compound; theory; result
Al₀.₃₁₂₅Ga₀.₆₈₇₅As₀.₈₇₅Sb₀.₁₂₅/AlAs₀.₅P₀.₁₈₇₅Sb₀.₃₁₂₅ interface (substrate: GaAs(001)); HSE06 + spin-orbit coupling; "conduction-band edge of AlAs₀.₅P₀.₁₈₇₅Sb₀.₃₁₂₅ above that of Al₀.₃₁₂₅Ga₀.₆₈₇₅As₀.₈₇₅Sb₀.₁₂₅ -0.290 eV; valence-band edge of Al₀.₃₁₂₅Ga₀.₆₈₇₅As₀.₈₇₅Sb₀.₁₂₅ above that of AlAs₀.₅P₀.₁₈₇₅Sb₀.₃₁₂₅ 0.148 eV; calculated band gap of Al₀.₃₁₂₅Ga₀.₆₈₇₅As₀.₈₇₅Sb₀.₁₂₅ 1.479 eV; calculated band gap of AlAs₀.₅P₀.₁₈₇₅Sb₀.₃₁₂₅ 1.337 eV"
BP (100)/Lu₂O₃ (100) heterojunction; r2SCAN+rVV10 with HSE06 band edges; "valence-band edge of BP above that of Lu₂O₃ 3.45 eV; conduction-band edge of BP above that of Lu₂O₃ -0.31 eV"